Simulation summary

monoclinic Hg3S2Te [Cc], Cc ordering; mBEEF (remark: doubtful: it includes the strain energy of another functional's geometry); E_f -0.17 eV atom⁻¹
rhombohedral CoO2Pt [R-3m]; r2SCAN; E_f -1.10 eV atom⁻¹
cubic CoRhTiZn [F-43m]; r2SCAN; E_f -0.54 eV atom⁻¹
tetragonal CdSe4Sn2Zn [I-42m]; PBEsol; E_f -0.30 eV atom⁻¹